DFT results

Au2P2Se3S (P1) | rev-vdW-DF2 (remark: doubtful: it includes the strain energy of another functional's geometry) | excess enthalpy over a mechanical mixture of Cm AuPS2 and Cm AuPSe2 11.31 meV/atom